Computed values

1. Si(111), with one Cl on each top Si atom, surface Si atom (bonded to 3 Si, and to F of the adsorbate; 1.3 Å below the adsorbate-free surface's top heavy atom) beside reacted XeF2 (split into Xe (with no bond to the surface) and 2 × F (on Si)), coverage 0.87 per nm²: HSE06 ΔSCF on r2SCAN+rVV10 geometries (remark: its lab check passed, but had no case like this; other products may be lower) Si 2p3/2 binding energy (referenced to the vacuum level of the adsorbate-free surface, calibrated to one measured line) 105.97 eV, XPS chemical shift of Si 2p3/2 from the substrate component 0.74 eV
2. fluorinated wurtzite ZnO(10-10), with 11.9 F per nm², Si atom (in Cl2HSi; bonded to H and 2 Cl, and to O of the surface) of reacted SiHCl3 (split into Cl2HSi (on O) and Cl (on Zn)), coverage 0.75 per nm²: HSE06 ΔSCF on r2SCAN+rVV10 geometries (remark: its lab check passed, but had no case like this; the surface is metastable, as it has a lower form; other products may be lower) Si 2p3/2 binding energy (referenced to the vacuum level of the adsorbate-free surface, calibrated to one measured line) 109.70 eV
3. bare CoSi2(111), ending in a Si-Co-Si trilayer, surface Si atom (bonded to 3 Co and 3 Si, and to O of the adsorbate; 0.1 Å below the adsorbate-free surface's top heavy atom) beside intact adsorbed Co2(CO)8, coverage 0.91 per nm²: PBEsol ΔSCF on r2SCAN+rVV10 geometries (remark: its lab check passed, but had no case like this; at best metastable, as a reacted form is lower) Si 2p3/2 binding energy (referenced to the Fermi level, calibrated to one measured line) 99.86 eV, XPS chemical shift of Si 2p3/2 from the substrate component 0.29 eV
4. bare β-Si3N4(0001), Si atom (in C2H8NSi; bonded to 2 H and N, and to N of the surface) of reacted SiH3(NMe2) (split into C2H8NSi (on N and Si) and H (on Si)), coverage 0.67 per nm²: r2SCAN ΔSCF on r2SCAN+rVV10 geometries (remark: its lab check passed, but had no case like this; the surface is metastable, as it has a lower form; other products may be lower) Si 2p3/2 binding energy (referenced to the vacuum level of the adsorbate-free surface, calibrated to one measured line) 107.44 eV, XPS chemical shift of Si 2p3/2 from the substrate component 0.63 eV, Si 2p3/2 core-level shift excluding final-state screening, relative to the same line of the substrate 0.32 eV, final-state component of the Si 2p3/2 CLS (referenced to the substrate line) 0.31 eV
5. bare β-Ga2O3(010), Si atom (in C4H12N2Si; bonded to 2 N, and to 2 O of the surface) of reacted SiH(NMe2)3 (split into C4H12N2Si (on Ga and O), H (on Ga) and C2H6N (on Ga)), coverage 0.73 per nm²: PBEsol ΔSCF on r2SCAN+rVV10 geometries (remark: its lab check passed, but had no case like this; the surface is metastable, as it has a lower form; other products may be lower) Si 2p3/2 binding energy (referenced to the vacuum level of the adsorbate-free surface, calibrated to one measured line) 107.93 eV
6. bare C54-phase TiSi2(001), surface Si atom (bonded to Si and 2 Ti, and to O and C of the adsorbate; 0.2 Å below the adsorbate-free surface's top heavy atom) beside reacted Mo(CO)6 (split into C6MoO5 (on Si and Ti) and O (on Si and Ti)), surface concentration Γ = 0.64 nm⁻²: RPBE ΔSCF on r2SCAN+rVV10 geometries (remark: its lab check passed, but had no case like this; the thin slab distorts; the surface is metastable, as it has a lower form; other products may be lower) Si 2p3/2 binding energy (referenced to the Fermi level, calibrated to one measured line) 100.12 eV, XPS chemical shift of Si 2p3/2 from the substrate component 1.04 eV
7. amorphous Al2O3 surface at a coverage of 7.2 F atoms per nm², Si atom (bonded to H and 3 C) of intact adsorbed SiHMe3, surface concentration Γ = 0.90 nm⁻²: PBEsol ΔSCF on r2SCAN+rVV10 geometries (remark: its lab check passed, but had no case like this; one small patch, and a learned potential made the glass; the surface is metastable, as it has a lower form) Si 2p3/2 binding energy (referenced to the vacuum level of the adsorbate-free surface, calibrated to one measured line) 106.93 eV
8. bare Ge(100) p(2×2) surface with tilted dimers, Si atom (in Cl5Si2; bonded to 2 Cl and Si, and to Ge of the surface) of reacted Si2Cl6 (split into Cl5Si2 (on Ge) and Cl (on Ge)), surface concentration Γ = 0.78 nm⁻²: HSE06 ΔSCF on r2SCAN+rVV10 geometries (remark: its lab check passed, but had no case like this; other products may be lower) Si 2p3/2 binding energy (referenced to the vacuum level of the adsorbate-free surface, calibrated to one measured line) 106.50 eV
9. bare NiSi(010), in the setting Pnma, whose b is the shortest axis, surface Si atom (bonded to 4 Ni and Si, and to Ta of the adsorbate; 0.1 Å above the adsorbate-free surface's top heavy atom) beside reacted TaF5 (split into F4Ta (on Si) and F (on Si)), coverage 0.89 per nm²: r2SCAN ΔSCF on r2SCAN+rVV10 geometries (remark: its lab check passed, but had no case like this; the thin slab distorts; the surface is metastable, as it has a lower form; other products may be lower) Si 2p3/2 binding energy (referenced to the Fermi level, calibrated to one measured line) 98.88 eV, XPS chemical shift of Si 2p3/2 from the substrate component -0.69 eV, Si 2p3/2 core-level shift excluding final-state screening, relative to the same line of the substrate -0.74 eV, final-state component of the Si 2p3/2 CLS (referenced to the substrate line) 0.05 eV
10. pristine Pt(111), Si atom (in SiH; bonded to H, and to 3 Pt of the surface) of reacted SiH4 (split into SiH (on Pt) and 3 × H (on Pt)), surface concentration Γ = 0.94 nm⁻²: RPBE ΔSCF on r2SCAN+rVV10 geometries (remark: its lab check passed, but had no case like this; other products may be lower) Si 2p3/2 binding energy (referenced to the Fermi level, calibrated to one measured line) 99.70 eV
11. pristine Ir(111), Si atom (in a molecule with no bond to the surface; bonded to 3 Cl and Si; one of 2 alike) of intact adsorbed Si2Cl6, surface concentration Γ = 0.98 nm⁻²: r2SCAN ΔSCF on r2SCAN+rVV10 geometries (remark: its lab check passed, but had no case like this; at best metastable, as a reacted form is lower; a charge-transfer final state, so the main line may lie higher) Si 2p3/2 binding energy (referenced to the Fermi level, calibrated to one measured line) 102.67 eV
12. amorphous SiO2 with surface densities of 2.1 OSi(CH3)3 and 2.1 OH per nm², surface Si atom (bonded to O and 2 C, and to O of the adsorbate; 1.3 Å below the adsorbate-free surface's top heavy atom) beside reacted O2 (turned into CH3O2 (with CH3 from the slab, on Si)), surface concentration Γ = 0.69 nm⁻²: PBEsol ΔSCF on r2SCAN+rVV10 geometries (remark: its lab check passed, but had no case like this; one small patch, and a learned potential made the glass; the surface is metastable, as it has a lower form; other products may be lower) Si 2p3/2 binding energy (referenced to the vacuum level of the adsorbate-free surface, calibrated to one measured line) 106.28 eV, XPS chemical shift of Si 2p3/2 from the substrate component -1.84 eV